DFT results

Q: What does r²SCAN give for an O vacancy with 2 N in place of 2 O beside it near the interface of amorphous SiO2 on amorphous InGaZnO4 (model 2) (6.6 Å into the amorphous InGaZnO4 from interface 1) (remark: one site in one model; the glass itself may hold the carrier; the defect moves or rebonds away from this site; an unsure charge correction; the same calculation in HSE06 missed its lab check)?
A: The (+3/+2) charge transition level above the a-InGaZnO₄ VBM is 1.11 eV.

Task: estimate the r²SCAN result for an O vacancy with added S near the interface of amorphous Al2O3 on amorphous InGaZnO4 (5.1 Å into the amorphous Al2O3 from interface 1) (remark: one site in one model; a metastable level in HSE06; the same calculation in HSE06 missed its lab check).
Answer: (+2/+1) charge transition level above the a-InGaZnO₄ VBM 1.44 eV and (+1/0) charge transition level above the a-InGaZnO₄ VBM 0.49 eV

Task: estimate the HISS result for interstitial-type O defect near the boundary of non-crystalline HfO₂ on non-crystalline InGaZnO₄ (charge-dependent bonding (+2: 3 Hf + 1 O, -2: 3 Hf), 3.9 Å within a-HfO₂ from interface 1) (remark: one site in one model; a metastable level in HSE06; not converged with the cell's size; the same calculation in HSE06 missed its lab check).
Answer: (+1/0) charge transition level above the a-InGaZnO₄ VBM 2.42 eV